DD-PBE0 on HSE06 geometries gives a V(Ga)-In(Ga) pair in wurtzite GaN (charge -2, spin 1/2, about Cs symmetry, nucleus: Ga with 4 N at 1.93 to 1.96 Å, 3.02 Å from the atom with the most spin) (remark: the isotropic part lacks core polarization) a ⁶⁹Ga isotropic hyperfine coupling of -7.61 MHz and a dipolar hyperfine coupling T(⁶⁹Ga) (A∥ = A_iso + 2T) of 0.25 MHz. DD-PBE0 on HSE06 geometries predicts that a Hf(Ga) center in zinc-blende GaAs in F-43m (charge 0, spin 1/2, about D2 symmetry, nucleus: Ga with 4 As at 2.45 to 2.46 Å, 4.04 Å from the atom with the most spin, mean of 4 alike) (remark: the isotropic part lacks core polarization) has a ⁶⁹Ga isotropic hyperfine coupling of 113 MHz and a dipolar hyperfine coupling T(⁶⁹Ga) (A∥ = A_iso + 2T) of 1.62 MHz. HSE predicts that a vacancy of O next to a vacancy of O in β-Ga2O3 in C2/m (charge +1, spin 1/2, on the O site with 3 Ga at a mean 1.91 Å and the O site with 3 Ga at a mean 1.87 Å, about C1 symmetry, nucleus: Ga with 3 O at 1.87 to 1.91 Å and 1 Ga at 2.56 Å, 2.56 Å from the atom with the most spin) (remark: this charge is never the stable one; the isotropic part lacks core polarization) has a ⁶⁹Ga isotropic hyperfine coupling of 883 MHz and a dipolar hyperfine coupling T(⁶⁹Ga) (A∥ = A_iso + 2T) of 27.3 MHz. HSE predicts that Ga on P's site in zinc-blende GaP in F-43m (charge -1, spin 1/2, about Cs symmetry, nucleus: Ga with 1 Ga at 2.36 Å and 3 P at 2.36 to 2.40 Å, 2.36 Å from the atom with the most spin, mean of 2 alike) (remark: the isotropic part lacks core polarization) has a ⁶⁹Ga isotropic hyperfine coupling of 68.4 MHz and a dipolar hyperfine coupling T(⁶⁹Ga) (A∥ = A_iso + 2T) of 10.5 MHz. PBEsol on HSE06 geometries predicts that a Sc(Zr)-Ga(Zr) pair in monoclinic ZrO2 in P21/c (charge -1, spin 1/2, about C1 symmetry, nucleus: Ga with 6 O at 1.92 to 2.11 Å, part of the defect, 2.11 Å from the atom with the most spin) (remark: this charge is never the stable one; the isotropic part lacks core polarization) has a ⁶⁹Ga isotropic hyperfine coupling of -61.0 MHz and a dipolar hyperfine coupling T(⁶⁹Ga) (A∥ = A_iso + 2T) of -0.94 MHz. PBEsol on HSE06 geometries gives a N(O)-N(O) pair in ZnGaInO4 in P2/m (Ga and Zn ordered in rows, charge +2, spin 1, on the O site with 2 Ga and 2 Zn at a mean 1.99 Å and the O site with 3 In and 1 Zn at a mean 2.12 Å, about C1 symmetry, nucleus: Ga with 4 O at 1.87 to 2.13 Å and 1 N at 2.00 Å, 2.81 Å from the atom with the most spin) (remark: the ground state is unsure; the isotropic part lacks core polarization) a ⁶⁹Ga isotropic hyperfine coupling of 247 MHz and a dipolar hyperfine coupling T(⁶⁹Ga) (A∥ = A_iso + 2T) of 12.2 MHz.